Computed values

Within r²SCAN, MgY2O4 (Fd-3m) is found to have a D_calc of 4.407 g cm⁻³, a ⟨dNN⟩ of 2.150 angstrom, a cell length a of 9.292 angstrom and an average nearest-neighbor distance around Mg (CN = 4) of 2.101 angstrom.